Computed values

RPBE//r2SCAN+rVV10 gives the removal of one surface atom as H2O(g) on rearranged form of amorphous InGaZnO4 with OH, after adsorbing 6.9 HF per nm² (1.16 nm² cell) (remark: not checked against measurements; a rebuilt layer, which a real surface needn't reach; an upper bound; one patch of a glass that a learned potential made) a lowest-energy removal cost among the sites examined, any ligands taken off the surface of 0.59 eV.

rev-vdW-DF2 predicts that 2-atom Au cluster supported on α-cristobalite SiO2(101) with a single-silanol density of 4.9 nm⁻² (unreacted with the surface) (remark: the same calculation in r2SCAN+rVV10 missed its lab check; may include a change of the surface itself; the flat form isn't level) has an energy of the heaped or upright form less the flat-lying form of -0.18 eV.

optB88-vdW//rev-vdW-DF2 gives the reaction CH3NC(C)O* → CH3NCO* + C* on Ru(10-11) (remark: not checked against measurements) a reaction energy at infinite separation of the adsorbed species of -0.62 eV.